Calculated properties

compound  system  functional  remark  result
MoO2Cl2* + BH2* → MoO2Cl* + BH2Cl* on Mo(111)  -  rev-vdW-DF2  this method puts whole depositions too far uphill  ΔE of reaction with adsorbates at infinite separation 0.50 eV
pristine TiN(100) surface  etch step *Ti + *NH2 + HCl(g) → *Ti-Cl + NH3(g) (HCl turning NH2 into NH3; once the site has reacted with 2 HCl), simulation cell with a 1.16 nm² cross-section parallel to the surface  RPBE//r²SCAN+rVV10  not checked against measurements  energy of the separated products relative to the separated reactants -1.11 eV; most favorable ΔEr among the sites examined, with reactants and products both at infinite separation -1.41 eV